First-principles data

MACE-MPA-0 (machine-learned potential) run on RhCo3 (Cmmm), (010) biaxial strain, ε = +0.8% finished: E(ε) − E(0) = 1.335 meV per atom, half-trace of the in-plane stress tensor (compression negative) = 2.176 GPa
MACE-MPA-0 (machine-learned potential) run on K3TaNb2O9 (Amm2), +4.5% equibiaxial strain in (100), other strain components zero finished: E(ε) − E(0) = 25.15 meV per atom, half-trace of the in-plane stress tensor (compression negative) = 5.385 GPa
PET-MAD-S 1.6 (machine-learned potential) run on Sb3GaSe4Te2, 2D form, +0.5% in-plane biaxial strain finished: E(ε) − E(0) = 0.217 meV per atom, average in-plane stress (tensile positive) = 0.267 N/m
PET-OMat-S (machine-learned potential) run on HfWN2 (P-6), (0001) biaxial strain, ε = -1.5% finished: E(ε) − E(0) = 9.977 meV per atom, half-trace of the in-plane stress tensor (compression negative) = -9.301 GPa
DFT-PBE run on Mg2HfGeO6 (R3), (0001) biaxial strain, ε = +2.25% (remark: doubtful) finished: E(ε) − E(0) = 12.26 meV per atom
SevenNet-l3i5 (machine-learned potential) run on tin selenide, 2D form, +1.5% in-plane biaxial strain finished: E(ε) − E(0) = 2.304 meV per atom, average in-plane stress (tensile positive) = 0.500 N/m
rigid-ion Morse (force field) run on cubic SrTiO3 (Pm-3m), -4.5% uniaxial strain along [111] finished: E(ε) − E(0) = 24.32 meV per atom, σ (uniaxial, tension positive) = -14.41 GPa
PET-OMAD-S (machine-learned potential) run on thallium bismuth selenide (R-3m), (0001) biaxial strain, ε = -1.2% finished: E(ε) − E(0) = 1.458 meV per atom, half-trace of the in-plane stress tensor (compression negative) = -0.650 GPa
PET-OMAD-S (machine-learned potential) run on orthorhombic copper(II) selenide, (001) biaxial strain, ε = -1.6% finished: E(ε) − E(0) = 6.265 meV per atom, half-trace of the in-plane stress tensor (compression negative) = -3.444 GPa
DFT-PBEsol run on Ba2TiSnO6 (P4/mmm), (110) biaxial strain, ε = -2% finished: E(ε) − E(0) = 12.16 meV per atom, half-trace of the in-plane stress tensor (compression negative) = -7.344 GPa
DFT (LDA) run on Cd4S3Te (P3m1), -3.6% equibiaxial strain in (0001), other strain components zero finished: E(ε) − E(0) = 31.28 meV per atom, half-trace of the in-plane stress tensor (compression negative) = -5.726 GPa
PET-OMat-S (machine-learned potential) run on nickel carbonate (R-3c), [11-20] axis strained uniaxially by +1% finished: E(ε) − E(0) = 0.706 meV per atom, σ (uniaxial, tension positive) = 2.369 GPa
DFT-PBE run on MgZnO2 (Pmn21), +1.5% uniaxial strain along [001] finished: E(ε) − E(0) = 1.046 meV per atom, σ (uniaxial, tension positive) = 1.974 GPa
PET-OMat-S (machine-learned potential) run on MnFe5 (P2/m), (010) biaxial strain, ε = -1% finished: E(ε) − E(0) = 2.325 meV per atom, half-trace of the in-plane stress tensor (compression negative) = -3.394 GPa
DFT (LDA) run on h-BN (P63/mmc), -4.5% biaxial strain in the (0001) plane finished: E(ε) − E(0) = 138.2 meV per atom, half-trace of the in-plane stress tensor (compression negative) = -62.65 GPa
PET-OMat-S (machine-learned potential) run on Co4Pd3Ni (Amm2), (001) biaxial strain, ε = -1% finished: E(ε) − E(0) = 2.376 meV per atom, half-trace of the in-plane stress tensor (compression negative) = -3.015 GPa
PET-OMAD-S (machine-learned potential) run on Ti2Ru3RhAl2 (P4/mmm), +2% equibiaxial strain in (001), other strain components zero finished: E(ε) − E(0) = 15.78 meV per atom, half-trace of the in-plane stress tensor (compression negative) = 8.838 GPa
PET-MAD-S 1.6 (machine-learned potential) run on Ba4SrZr5O15 (Cmmm), +2.25% equibiaxial strain in (001), other strain components zero finished: E(ε) − E(0) = 16.64 meV per atom, half-trace of the in-plane stress tensor (compression negative) = 7.600 GPa
MACE-MPA-0 (machine-learned potential) run on CoNiTi2O6 (R3), +2.25% shear strain between [1-100] and [11-20] finished: E(ε) − E(0) = 1.278 meV per atom, shear component of the stress tensor = 1.731 GPa
PET-MAD-S 1.6+D3(BJ) (machine-learned potential) run on Zr2SiGeO8 (Pmmm), -0.5% biaxial strain in the (010) plane finished: E(ε) − E(0) = 1.029 meV per atom, half-trace of the in-plane stress tensor (compression negative) = -3.119 GPa
DFT-PBEsol run on In3Al3N5P (P3m1), +2.4% equibiaxial strain in (0001), other strain components zero (remark: doubtful) finished: E(ε) − E(0) = 11.94 meV per atom
PET-OMAD-S+D3(BJ) (machine-learned potential) run on GeSi5N8 (Pm), -3% equibiaxial strain in (001), other strain components zero finished: E(ε) − E(0) = 33.69 meV per atom, half-trace of the in-plane stress tensor (compression negative) = -17.74 GPa
MACE-MPA-0 (machine-learned potential) run on TiNbMoSi6 (P2), (001) biaxial strain, ε = +1.5% finished: E(ε) − E(0) = 9.638 meV per atom, half-trace of the in-plane stress tensor (compression negative) = 7.076 GPa
PET-OMAD-S (machine-learned potential) run on Si2CGe (P3m1), (0001) biaxial strain, ε = +1% finished: E(ε) − E(0) = 1.599 meV per atom, half-trace of the in-plane stress tensor (compression negative) = 1.701 GPa
DFT-PBE run on Ga4PAs3 (R3m), (0001) biaxial strain, ε = +1% finished: E(ε) − E(0) = 1.965 meV per atom, half-trace of the in-plane stress tensor (compression negative) = 1.464 GPa
CHGNet 0.3.0 (machine-learned potential) run on La2Au2SnAs (P-6m2), -3% equibiaxial strain in (0001), other strain components zero finished: E(ε) − E(0) = 31.55 meV per atom, half-trace of the in-plane stress tensor (compression negative) = -7.140 GPa
MACE-MPA-0 (machine-learned potential) run on Mn3Co3Ga2 (R-3m), (0001) biaxial strain, ε = +1.2% finished: E(ε) − E(0) = 3.499 meV per atom, half-trace of the in-plane stress tensor (compression negative) = 3.670 GPa
PET-OMat-S (machine-learned potential) run on TiMoCSi (R3m), +1.2% shear strain between [11-20] and [1-100] finished: E(ε) − E(0) = 0.348 meV per atom, shear component of the stress tensor = 0.715 GPa
PET-MAD-S 1.6 (machine-learned potential) run on Li6PAs (P-6m2), (10-10) biaxial strain, ε = +1.5% finished: E(ε) − E(0) = 2.075 meV per atom, half-trace of the in-plane stress tensor (compression negative) = 1.414 GPa
SevenNet-l3i5 (machine-learned potential) run on hcp gold (P6_3/mmc), (11-20) biaxial strain, ε = -0.5% finished: E(ε) − E(0) = 0.234 meV per atom, half-trace of the in-plane stress tensor (compression negative) = -0.396 GPa
rigid-ion Morse (force field) run on BaCaTi2O6 (P4mm), (001) biaxial strain, ε = +3% (remark: doubtful) finished: E(ε) − E(0) = 15.83 meV per atom, half-trace of the in-plane stress tensor (compression negative) = 6.661 GPa
PET-OMAD-S (machine-learned potential) run on InB2N3 (Cm), applied [100]–[010] shear of +4.5% finished: E(ε) − E(0) = 10.15 meV per atom, shear component of the stress tensor = 6.747 GPa